First-principles data

Y₄SbO₄I(001) (C2/m, no. 12) / r2SCAN / surface formation energy: 0.67 J/m2
NaSbO₃(130) (Ima2, no. 46) / r2SCAN / surface formation energy: 0.15 J/m2
Re₂Mo₂H₃(010) (Pbam, no. 55) / PBEsol / surface formation energy: 2.43 J/m2
TiLa₃LiO₇(112) (P2₁, no. 4) / r2SCAN / surface formation energy: 1.01 J/m2
PbPtSe (P213), (100) surface / r2SCAN / surface formation energy: 0.69 J/m2
K8LiV4Mn3H24 (Pm-3m), (210) surface / r²SCAN+rVV10 / surface formation energy: 0.69 J/m2
FeNi2Ge3 (Pnma), (101) surface / r2SCAN / surface formation energy: 1.48 J/m2
Ta20Os7Au3 (Amm2), (111) surface / r2SCAN / surface formation energy: 2.87 J/m2
Ba₂As(110) (I4/mmm, no. 139) / r²SCAN+rVV10 / surface formation energy: 0.37 J/m2
GaMn₂ThSi(110) (I4mm, no. 107) / r2SCAN / surface formation energy: 1.72 J/m2
Sn₅OsRu₈ReTa₃Lu₂(322) (P1, no. 1) / r2SCAN / surface formation energy: 2.13 J/m2
Ta₂TiMgN₄(011) (Pmma, no. 51) / r2SCAN / surface formation energy: 2.29 J/m2
BaMgTe2 (Pnma), (102) surface / r²SCAN+rVV10 / surface formation energy: 0.58 J/m2
InSe (C2/m), (001) surface / r²SCAN+rVV10 / surface formation energy: 0.49 J/m2
Sn2V3S6 (R-3), (01-12) surface / r2SCAN / surface formation energy: 0.39 J/m2
HgBaO₂(101) (I4/mcm, no. 140) / r2SCAN / surface formation energy: 0.51 J/m2